compound, symmetry, case, theory, remark, ⁹¹Zr quadrupole coupling constant C_Q [MHz]
monoclinic zirconium dioxide, P2_1/c, "complex formed by chlorine on the oxygen site and an oxygen vacancy defect (ClO–VO), charge -2, spin 1/2, on the O site with 4 Zr at a mean 2.21 Å and the O site with 3 Zr at a mean 2.09 Å, about C1 symmetry, nucleus: Zr with 7 O at 2.05 to 2.40 Å, 5.65 Å from the atom with the most spin", PBEsol on HSE06 geometries, not checked against measurements, 23.2